At the r²SCAN+rVV10 level, Sn$_{4}$SI$_{6}$ (space group C2/m) shows an energy above hull of 4 meV/atom, a cohesive energy of 2.86 eV/atom, a density of 5.34 g/cm³ and a formation energy with spin-orbit coupling of -0.506 eV/atom. Measurements on Sn4SI6 (monoclinic) find a density of 5.366 g/cm³ (X-ray density).